Calculated properties

With optB88-vdW//rev-vdW-DF2, we obtain for the reaction cyclo[CH(O)CHCHCHCH]* → CHCHCHCHCHO* on Mo(110) (remark: the same calculation in rev-vdW-DF2 missed its lab check) an E_a from the adsorbed reactant of 0.72 eV. Calculations on the reaction Ru(cyclo[CCH2CH2CHCHCH2CH2CH])(CO)3* → Ru(CO)3* + cyclo[CCH2CH2CHCHCH2CH2CH]* on Ru(0001) with rev-vdW-DF2 (remark: this method missed its lab check; a ligand is bound by another atom than usual; the saddle is mainly another motion than the bond's breaking) yield an E_a from the adsorbed reactant of 0.05 eV.